| Compound | Space group | System | Theory | Electron affinity [eV] |
|---|---|---|---|---|
| (010) GaAlIn3N2As3 surface | Cm, No. 8 | d_slab = 5.8 Å | PBE | 4.37 |